Calculated properties

cubic boron nitride, B(N), charge 0, spin 1, about Cs symmetry, nucleus: N with 4 B at 1.56 to 1.57 Å, 2.53 Å from the atom with the most spin, mean of 2 alike | DD-PBE0 on HSE06 geometries (remark: the ground state is unsure) | ¹⁴N Fermi contact hyperfine constant: 4.84 MHz | ¹⁴N anisotropic hyperfine constant b (A∥ = a + 2b): 1.49 MHz | ¹⁴N nuclear quadrupole coupling constant: -0.19 MHz | net spin within the atom's Voronoi cell: 0.048 electrons